Computed values

Crystal	Space group	System	Functional	Remark	Result
HfZrO4 (HZO)	Pc, monoclinic	oxygen vacancy adjacent to magnesium incorporated on the hafnium sublattice, polar orthorhombic phase, Hf and Zr in alternate (001) planes, charge -1, spin 1/2, on the O site with 2 Hf and 1 Zr at a mean 2.11 Å, about C1 symmetry, nucleus: O with 2 Hf at 2.12 to 2.24 Å and 2 Zr at 2.15 to 2.23 Å, 2.23 Å from the atom with the most spin	PBEsol on HSE06 geometries	-	¹⁷O Fermi contact term -10.8 MHz; electron–nuclear dipolar coupling constant T for ¹⁷O (A∥ = A_iso + 2T) -1.25 MHz; e²qQ/h for ¹⁷O -1.33 MHz; Voronoi spin population of the atom 0.011 electrons
monoclinic hafnium dioxide	P2_1/c, monoclinic	hydrogen interstitial adjacent to calcium incorporated on the hafnium sublattice, charge 0, spin 1/2, about C1 symmetry, nucleus: O with 1 H at 1.78 Å, 2 Hf at 2.02 to 2.07 Å and 1 Ca at 2.24 Å, 2.76 Å from the atom with the most spin	DD-PBE0 on HSE06 geometries	this charge is never the stable one	¹⁷O Fermi contact term -3.90 MHz; electron–nuclear dipolar coupling constant T for ¹⁷O (A∥ = A_iso + 2T) -3.47 MHz; e²qQ/h for ¹⁷O 1.70 MHz; Voronoi spin population of the atom 0.018 electrons
monoclinic ZrO2	P21/c	Cr on Zr's site, charge 0, spin 1, about C1 symmetry, nucleus: O with 1 Cr at 1.79 Å and 2 Zr at 2.25 to 2.27 Å, 1.79 Å from the atom with the most spin	r2SCAN on HSE06 geometries	in a test radical the isotropic part was over 25% off the all-electron value	¹⁷O Fermi contact term 5.38 MHz; electron–nuclear dipolar coupling constant T for ¹⁷O (A∥ = A_iso + 2T) -7.11 MHz
corundum (aluminium oxide)	-	germanium incorporated on the aluminum sublattice adjacent to carbon incorporated on the aluminum sublattice, charge -1, spin 1/2, about C3 symmetry, nucleus: O with 4 Al at 1.89 to 2.00 Å, 2.67 Å from the atom with the most spin, mean of 3 alike	r2SCAN on HSE06 geometries	this charge is never the stable one; in a test radical the isotropic part was over 25% off the all-electron value	¹⁷O Fermi contact term -38.8 MHz; electron–nuclear dipolar coupling constant T for ¹⁷O (A∥ = A_iso + 2T) -6.71 MHz
hafnon (hafnium orthosilicate)	-	hydrogen interstitial adjacent to boron incorporated on the silicon sublattice, charge -1, spin 1/2, about C1 symmetry, nucleus: O with 1 Si at 1.65 Å and 2 Hf at 2.08 to 2.26 Å, 2.79 Å from the atom with the most spin	HSE06	this charge is never the stable one	¹⁷O Fermi contact term -46.3 MHz; electron–nuclear dipolar coupling constant T for ¹⁷O (A∥ = A_iso + 2T) -7.26 MHz; e²qQ/h for ¹⁷O 3.07 MHz; asymmetry parameter η 0.87; Voronoi spin population of the atom 0.054 electrons; s-orbital spin population in the atom's PAW sphere 0.005 electrons
alpha-quartz silicon dioxide	-	sulfur incorporated on the oxygen sublattice adjacent to gallium incorporated on the silicon sublattice, charge 0, spin 1/2, about C1 symmetry, nucleus: O with 2 Si at 1.62 Å, 3.08 Å from the atom with the most spin	r2SCAN on HSE06 geometries	in a test radical the isotropic part was over 25% off the all-electron value	¹⁷O Fermi contact term -14.6 MHz; electron–nuclear dipolar coupling constant T for ¹⁷O (A∥ = A_iso + 2T) -4.44 MHz
monoclinic gallia	-	sulfur incorporated on the oxygen sublattice adjacent to magnesium incorporated on the gallium sublattice, charge 0, spin 1/2, on the O site with 3 Ga at a mean 1.91 Å and the Ga site with 6 O at a mean 2.00 Å, about C1 symmetry, nucleus: O with 3 Ga at 1.86 to 2.03 Å and 1 Mg at 2.14 Å, 2.98 Å from the atom with the most spin	r2SCAN on HSE06 geometries	this charge is never the stable one; in a test radical the isotropic part was over 25% off the all-electron value	¹⁷O Fermi contact term -8.99 MHz; electron–nuclear dipolar coupling constant T for ¹⁷O (A∥ = A_iso + 2T) -3.73 MHz